Si substituting for P (next to 3 Ga and 1 In) in trigonal Ga₂InP₂As (space group P3m1) (25% Si) was studied in PBEsol, where its unit-cell edge length a equals 3.998 Å, its cell parameter along the c axis equals 9.956 Å, its average nearest-neighbor distance at the 4-coordinate dopant site equals 2.487 Å and its lattice volume change on a per-atom basis equals 1.244 %.
Within PBE, HfZr2TiO8 (space group I-4) is found to have a unit-cell edge length a of 5.064 Å and a cell parameter along the c axis of 10.54 Å.